Crystal	Space group	System	Method	Result
In<sub>2</sub>GaPAs<sub>2</sub>	#44	-	GGA-PBE	bulk modulus B 55 GPa
SnGeO4	P21/c	(010) surface, 7.0 Å film	GGA-PBEsol	calculated E<sub>g</sub> (direct) 1.501 eV
In<sub>3</sub>Al<sub>2</sub>P<sub>2</sub>As<sub>3</sub>	#160	-	GGA-PBEsol	direction-averaged hole mass m<sub>h</sub> (harmonic mean) 0.153 m₀; arithmetic mean of the Voigt and Reuss shear moduli 33.11 GPa; VRH-averaged elastic modulus E 85.14 GPa; elastic tensor component C<sub>11</sub> 117.4 GPa; elastic tensor component C<sub>12</sub> 44.18 GPa
HfSiO4	F-43m	Bi substituting for Hf, 1 in 4	GGA-PBEsol	net spin magnetic moment per cell 0.999 μB; largest on-site spin moment 0.189 μB